r²SCAN+rVV10 gives a surface N atom (bonded to 3 Al, and to Pt of the adsorbate; 0.1 Å above the adsorbate-free surface's top heavy atom; one of 2 alike) beside adsorbed Pt(MeCp)Me3 (with a ligand detached from its metal) on pristine AlN (10-10) facet (areal coverage of 1.08 per square nanometer) (remark: partly dissociated, with a bond stretched by over 18%) a shortest N-Al bond distance of 1.81 Å, a length of the longest nitrogen–aluminum bond of 1.90 Å and a N–Pt(ads) bond length of 2.39 Å.